DFT (PBEsol) gives alpha-BLiO2 (-0.75% uniaxial strain along [001]) a d_max from Li to its first coordination shell of 1.985 Å and a mean lateral strain ε_lat of 0.030 %.

DFT (PBE) predicts that intermetallic Cr4Ru3CoPb4 (Imm2) has a net spin moment of 0.24 μB/atom.